Computed values

formula, case, functional, remark, result
"hydroxylated (0001) surface of wurtzite ZnO, with bridging OH at 5.6 nm⁻²", "etch step *Zn + *OH + HF(g) + NH3(g) → *Zn-F + H2O(g) + NH3(g) (HF turning OH into H2O, with NH3 as the proton's relay), 1.08 nm² cell", r2SCAN+rVV10, the polar slab has an unscreened field; the saddle covers only a later part of the step, zero-point correction to the activation barrier (from the start of the path) -0.08 eV; transition-state ZPVE relative to that of the separated reactants 0.13 eV
bare RuAl(110), "etch step CH3F(g) → CH (on 2 Al and 2 Ru) + F (on 1 Al) + 2 H (each on 1 Al and 2 Ru) (CH3F breaking its C-F bond), 1.00 nm² cell", r2SCAN+rVV10, other bonds change too; r2SCAN+rVV10's magnetism here may be an artefact; the saddle may be that of another motion, ΔE_ZPE for the barrier measured from the adsorbed state -0.17 eV; difference in zero-point vibrational energy between the transition state and the separated reactants -0.14 eV
α-cristobalite SiO2(101) surface with 4.9 single silanol groups/nm², "reaction O-H* + Si(OEt)4 + H2O → O-Si(OEt)3* + EtOH + H2O (first ligand exchange), 1.63 nm² cell", r2SCAN+rVV10, -, ZPE contribution to E_a (from the adsorbed state) -0.12 eV; vibrational zero-point contribution to the saddle-point energy relative to the reactants at infinite separation 0.00 eV; zero-point correction to the co-adsorption energy of both molecules before reaction 0.12 eV; ZPE contribution to ΔE_rxn (separated products relative to separated reactants) 0.00 eV
hydroxylated bixbyite In2O3(111) (3.4 bridging OH nm⁻²), "reaction O-InMe2* + H2O2 → O-InMe(OMe)* + H2O (oxidant's insertion; following O-H* + InMe3 → O-InMe2* + CH4; the grafted In is bonded to one O and one OH of the surface), 1.78 nm² cell", r2SCAN+rVV10, other bonds change too, "ZPE(TS) − ZPE(adsorbed state) -0.08 eV; change in the transition-state energy on including ZPE, versus separated reactants -0.01 eV; ZPE(separated products) − ZPE(separated reactants) 0.01 eV"
"diamond(100)-(2×1), with one F on each dimer atom", "etch step (*C)2(*CF)CF + HF(g) → (*C)2CF2 + *CHF (HF breaking the C-C dimer bond), 1.01 nm² cell", r2SCAN+rVV10, -, "zero-point vibrational energy (ZPVE) correction to the barrier height from the adsorbed state 0.04 eV; transition-state ZPVE relative to that of the separated reactants 0.06 eV; change in zero-point energy upon adsorption, before reaction 0.01 eV; ΔZPE of reaction, from isolated reactants to product 0.21 eV"
Si(111) surface with each topmost Si atom capped by a single OH, "etch step (*Si)3Si(OH) + HF(g) + H2O(g) → (*Si)3SiF + H2O(g) + H2O(g) (HF replacing OH, with H2O as the proton's relay), 1.15 nm² cell", r2SCAN+rVV10, -, zero-point vibrational energy (ZPVE) correction to the barrier height from the adsorbed state 0.02 eV; transition-state ZPVE relative to that of the separated reactants 0.20 eV; zero-point energy correction to the co-adsorption energy of the two reactant molecules 0.18 eV; ΔE_ZPE (separated reactants → separated products) 0.02 eV
(100) surface of Si0.5Ge0.5 in the 2×1 reconstruction with one H at each end of every dimer, "etch step (*Ge)(*Si)(*SiH)GeH + HF(g) → (*Ge)(*Si)GeHF + *SiH2 (HF breaking the Ge-Si dimer bond), at the Ge that starts bonded to H at 1.54, Si at 2.40, Si at 2.46 and Ge at 2.44 Å, whose 2.46 Å bond breaks, 1.22 nm² cell", r2SCAN+rVV10, one random arrangement of the alloy, "zero-point vibrational energy (ZPVE) correction to the barrier height from the adsorbed state -0.07 eV; transition-state ZPVE relative to that of the separated reactants -0.03 eV; change in zero-point energy upon adsorption, before reaction 0.05 eV; ΔZPE of reaction, from isolated reactants to product 0.02 eV"